Calculated properties

As_O in zinc oxide (net spin 1 μB at charge 0 and 0 μB at charge -1) was studied in r2SCAN (remark: from an extrapolated curve; such barriers missed their lab check, and real ones can be far lower), where its classical activation energy for hole capture at charge -1, from the CC diagram equals 0.21 eV.
A surface Ta atom (bonded to 2 H and 10 Ta, and to C and Si of the adsorbate; 0.2 Å above the adsorbate-free surface's top heavy atom) beside the adsorbed product of the step SiHMe3 → SiMe3* + H* on Ta(110) (clean surface) (coverage 0.81 per nm²) was studied in r²SCAN ΔSCF on r²SCAN+rVV10 geometries (remark: its lab check passed, but had no case like this; the product may have lower forms), where its Ta 4f7/2 binding energy (referenced to the Fermi level, calibrated to one measured line) equals 22.28 eV, its Ta 4f7/2 relative binding energy (substrate line set to zero) equals 0.71 eV, its initial-state component of the Ta 4f7/2 binding energy shift with respect to the substrate line equals 0.78 eV and its screening component of the substrate-referenced tantalum 4f7/2 binding-energy shift equals -0.07 eV.
The reaction La-O-H* + AlMe3 → La-O-AlMe2* + CH4 (next cycle's ligand exchange; following O-H* + LaCp3 → O-La(C5H5)2* + CpH and then O-La(C5H5)2* + H2O → O-La(C5H5)(OH)* + CpH and then O-La(C5H5)(OH)* + H2O → O-La(OH)2* + CpH; the grafted La is bonded to two O and two OH of the surface) on α-cristobalite SiO2(101) slab with 4.9 single Si–OH groups per square nanometer of surface (1.63 nm² cell) was studied in transition-state theory on r²SCAN+rVV10 (remark: this method missed its lab check on barriers; the starting surface has a lower form), where its log10 of the rate constant (s⁻¹) for reaction from the adsorbed state at 100 °C equals -1.0, its log10 of the rate constant (s⁻¹) for reaction from the adsorbed state at 200 °C equals 2.1, its log10 of the rate constant (s⁻¹) for reaction from the adsorbed state at 300 °C equals 4.1 and its log10 of the rate constant (s⁻¹) for reaction from the adsorbed state at 400 °C equals 5.6.
Within TASK on r²SCAN+rVV10 geometries, a shorted metal-ferroelectric-metal structure of Pca2_1 Hf0.5Zr0.5O2(001) with Mo(110) as top and bottom electrodes (8 cation planes thick, ordered alloy, bcc Mo strained to fit the film, abrupt single-domain model, polarization counted from cubic fluorite, with Ti in place of the metal of the electrode's first plane at its top interface) (remark: not checked against measurements; a band edge is near the Fermi level in r2SCAN+rVV10, so carriers may spill into the film; electrons in the film probably pin an interface's barrier) is found to have a change in mean electron barrier of both interfaces on polarization reversal (Pup − P_down) of -0.54 eV.
substitutional phosphorus on the sulfur sublattice of an unsupported 2H-MoS2 monolayer at 2% tensile biaxial strain was studied in HSE06 (remark: such values missed their lab check), where its acceptor ionization energy (0/-1) equals 0.69 eV, its (0/-1) level's depth below the conduction band minimum equals 1.06 eV and its (0/-1) charge transition level relative to the vacuum level equals -5.59 eV.
dissociation of adsorbed Si3H8 into SiH3SiH2SiH2* and H* on the Ru/Si-terminated (110) surface of CsCl-type RuSi at a F precoverage of 12.3 nm⁻² (0.97 nm² cell) was studied in rev-vdW-DF2 (remark: this method missed its lab check on clean surfaces' barriers; the surface itself rearranges; the layer rearranges into a lower form than its reference; an adsorbed state may be short-lived; it may split as it lands; the layer has a lower arrangement that the search missed; counts from the reactant's rearranged layer; may include a further rebuilding of the surface), where its forward activation barrier from the adsorbed reactant equals 0.43 eV.
Sn on Ru's site in amorphous Ru80P20 (mean over sites) was studied in RPBE on r²SCAN geometries (remark: not checked against measurements; a learned potential made the glass; sites were chosen for an easy hop of the host's atom), where its binding energy of the solute–V_Ru pair at neighbouring sites (positive = bound) equals 0.53 eV.
The recoil ejection of InBr from the surface of reconstructed amorphous InGaZnO4 with OH, then OH replaced by Br at 6.9 per nm² (kick along the outward normal to the group InBr as a whole, which has 3 In-O and 2 In-Br bonds to the surface and whose In lies 1.83 Å below the highest atom, 1.16 nm² cell at 0 K, one trajectory after a recoil of 8.896 eV, the departing fragment being the kicked atoms with any ligands that hung on them, less any that have broken away) was studied in r²SCAN molecular dynamics (remark: a learned potential made the glass), where its maximum decelerating force on the outgoing fragment equals 3.40 eV/Å and its fragment rise at F_max equals 1.05 Å.
the reaction Ir(C2H4)2(Cp)* → Ir(C2H4)(Cp)* + C2H4* on Ir(211) precovered with 4.4 CO per nm² (1.82 nm² cell) was studied in optB88-vdW//rev-vdW-DF2 (remark: the same calculation in rev-vdW-DF2 missed its lab check on clean surfaces' barriers; the barrier may be far too high, as the path may not begin at the reactant's lowest pose; any barrier to entering the layer is left out), where its transition-state level on the energy profile, with the gas-phase reactant as zero equals -2.63 eV.
Within r2SCAN, an O atom (bonded to 2 Ga and 1 Zn; 3.21 Å from the defect) at interstitial H (charge -1; as a hydroxyl; nearest metals Ga at 2.4 Å, Ga at 2.6 Å, Zn at 2.7 Å, Ga at 2.8 Å and Ga at 2.8 Å) in a-Ga-Zn-O (cation ratio Ga:Zn = 1:1) (remark: not checked against measurements; a learned potential made the glass; metals trap two of the electrons; without the cell's charged background, about 0.2 eV higher per unit of positive charge; with the core hole its sign may differ) is found to have an initial-state O 1s core-level shift (CLS) from the mean O binding energy in the defect-free film of 0.03 eV and an O 1s BE shift (initial state only, same atom, defective minus pristine) of 0.01 eV.
The reaction Ga(OCH3)3* → Ga vacancy + Ga(OCH3)3(g) at a top Ga atom (originally bonded to 6 F) on GaF3(01-12) (6-fold coordinated site) (2.01 nm² cell) was studied in rev-vdW-DF2//r²SCAN+rVV10 (remark: not checked against measurements; a state may be metastable), where its energy to desorb the etch product equals 4.34 eV.
Zn_Al-Hf_Al in α-alumina (in its lowest form at each charge) was studied in DD-r²SCAN (remark: the supercell may bias an open shell's anisotropy; not checked against measurements), where its minimum principal component of the elastic dipole tensor, charge state +1, Fermi level at the valence band maximum (positive for expansion) equals 23.2 eV, its median eigenvalue of Pij for q = +1 and EF = Ev (positive = lattice expansion) equals 27.4 eV and its largest principal elastic dipole component, q = +1, Fermi level referenced to and set at the VBM (positive sign for lattice dilation) equals 30.6 eV.
Within r2SCAN, interstitially incorporated Zn in amorphous Ni55W45 (relaxed from the largest voids, mean over sites) (remark: this method missed its lab check; a learned potential made the glass; other atoms move most in some hops; single hops understate the barrier to diffusion) is found to have a smallest single-jump activation barrier of 2.07 eV.
V_Ti in rutile (titanium dioxide) (net spin 1 μB at charge -3 and 0 μB at charge -4) was studied in DD-r²SCAN (remark: one charge is never the lowest (negative U); depends on the cell's size; such barriers missed their lab check, and real ones can be far lower), where its classical electron-capture energy barrier from the crossing of the configuration-coordinate curves, initial charge -3 equals 0.44 eV.
Within PBEsol on HSE06 geometries, In_Ga-Be_Ga in gallium nitride (charge 0, spin 1/2, about C1 symmetry, nucleus: Ga with 4 N at 1.93 to 1.96 Å, 1.94 Å from the atom with the most spin) (remark: the isotropic part lacks core polarization) is found to have an isotropic hyperfine parameter a(⁶⁹Ga) of -70.9 MHz and a ⁶⁹Ga anisotropic hyperfine parameter b (A∥ = a + 2b) of -1.33 MHz.
Within HISS, interstitial H next to interstitial O in monoclinic HfO2 (P21/c) (net spin 1 μB at charge 0 and 0 μB at charge -1) (remark: one charge is never the lowest (negative U); such barriers missed their lab check, and real ones can be far lower) is found to have a classical electron-capture energy barrier from the crossing of the configuration-coordinate curves, initial charge 0 of 0.86 eV and a non-radiative electron-capture barrier by Marcus theory, starting from charge state 0 of 1.07 eV.
Sb on P's site at the In core of the 30° Shockley partial in InP (F-43m) (Burgers vector 1/6⟨112⟩, line along ⟨110⟩, glide plane (111), core structure: glide set, with its core atoms paired along the line, one defect per 16.7 Å of line) was studied in r2SCAN, where its shortest interatomic distance from Sb in the bulk crystal (charge state 0) equals 2.75 Å, its Löwdin charge of Sb in the bulk, charge state 0 equals -0.02 e and its relaxation volume in the bulk, charge state 0 equals 16.2 Å3.
the reaction CH3CH(CH3)OH* → CH3CH(CH2)OH* + H* on Ru(0001) precovered with 9.8 O per nm² (1.02 nm² cell) was studied in r²SCAN+rVV10//rev-vdW-DF2 (remark: the same calculation in rev-vdW-DF2 missed its lab check on clean surfaces' barriers; the barrier may be too high, as the path starts above the reactants' lowest state; any barrier to entering the layer is left out), where its transition-state level on the energy profile, with the gas-phase reactant as zero equals -0.50 eV.
Within transition-state theory with Eckart tunneling on ωB97M-V//ωB97X-D3(BJ), the protolysis reaction RhF6(g) + CH3CH(CH3)OH(g) → Rh(CH3CH(CH3)O)F5(g) + HF(g) (remark: this method missed its lab check on rates; in ωB97M-V at 300 °C it's limited by collisions, so only an upper bound; needs a change of spin, so may be far slower; overstated, as the saddle lies below the reactants) is found to have a decadic logarithm of the per-collision reaction probability at 100 °C, quartet pathway, high-pressure limit of 0.0, a decadic logarithm of the per-collision reaction probability at 200 °C, quartet pathway, high-pressure limit of 0.0, a decadic logarithm of the per-collision reaction probability at 300 °C, quartet pathway, high-pressure limit of 0.0 and a decadic logarithm of the per-collision reaction probability at 400 °C, quartet pathway, high-pressure limit of 0.0.
the surface reaction SiBrCH3_ads → CH3_ads + SiBr_ads over W(110) was studied in RPBE//rev-vdW-DF2 (remark: the path may rise further; only an estimate, as no saddle converged), where its forward activation barrier from the adsorbed reactant equals 0.13 eV.
substitutional Hf on an Al site near the amorphous HfO2/amorphous Al2O3 interface (1.1 Å into the amorphous Al2O3 from interface 1, at a site bonded to 5 O, Fermi level at the VBM of amorphous HfO2, against hcp Hf and fcc Al) was studied in HISS (remark: one site in one model; a hybrid's energy for a metal is a doubtful reference; not checked against measurements), where its ΔEf, charge state +1 equals -5.11 eV and its ΔEf, charge state 0 equals 0.70 eV.
Within HSE06, Ru_i in ordered In0.25Al0.75P (P-43m) (an ordered alloy) (remark: a lower state may be missing; less sure for a partly filled d or f shell; the host's gap may be too narrow; this method missed its lab check) is found to have a (+2/+1) level relative to the valence band maximum of 0.72 eV, a (+2/+1) level's depth below the conduction band minimum of 1.68 eV, a (+1/0) level relative to the valence band maximum of 1.25 eV and a donor ionization energy (+1/0) of 1.15 eV.
Sr and Zr co-doped wurtzite GaN (8.33% and 8.33% of cation sites, respectively) (stress-free, one quasi-random Ga40Sr4Zr4N48 cell, single domain) was studied in PBEsol (remark: not checked against measurements), where its elastic modulus C11 equals 270 GPa, its elastic modulus C12 equals 122 GPa, its elastic modulus C13 equals 100 GPa, its elastic modulus C33 equals 277 GPa and its elastic modulus C44 equals 71 GPa.
Within RPBE on r²SCAN geometries, dissolved Ni in TiSi (Pnma) (rich limits set by the pure elements or spontaneous vacancies, ignoring other compounds) (remark: not checked against measurements) is found to have an activation energy for interstitial diffusion at equilibrium under Ti-rich conditions, referenced to the most stable site of 4.07 eV and an activation energy for interstitial diffusion at equilibrium under Si-rich conditions, referenced to the most stable site of 2.66 eV.